DFT results

Within DFT-LDA, the barium tin germanide BaSn2Ge2 (space group #139) (remark: doubtful: it includes the strain energy of another functional's geometry) is found to have a ΔEf of -0.31 eV per atom.
Ag3PO3 (space group R3c) was studied in WC, where its ΔEf equals -0.83 eV per atom.
Within hybrid DFT (HSE06), Ba4AgIn intermetallic (space group #123) (remark: doubtful: it includes the strain energy of another functional's geometry) is found to have a ΔEf of -0.24 eV per atom.
Ti2Co intermetallic (space group #139) was studied in DFT (PBEsol), where its ΔEf equals -0.31 eV per atom.